DFT results

When cinnabar-type cadmium(II) telluride ((0001) in-plane biaxial strain of +1.5%) is calculated with DFT (PBE), the strain normal to the (0001) plane is -1.566 %. We ran r2SCAN meta-GGA on MgS6Se2Zn7 in P3m1 ((0001) in-plane biaxial strain of -1.5%) and found that its strain normal to the (0001) plane is 0.978 %.